First-principles data

crystal  space group  functional  remark  result
CuY$_2$LaO$_6$  #6  r2SCAN meta-GGA  -  average bond length from La to its 6 closest atoms 2.392 Å; average bond length from Y to its 6 closest atoms 2.340 Å
CuCdOS  #129  WC  doubtful: it includes the strain energy of another functional's geometry  formation enthalpy -0.45 eV per atom
CoLuBN  #129  r²SCAN+rVV10  -  density of states within about 0.2 eV of the Fermi energy 0.226 states/eV per atom
Ba$_6$Se$_3$TeS$_2$  #12  AM05  doubtful: it includes the strain energy of another functional's geometry  formation enthalpy -1.99 eV per atom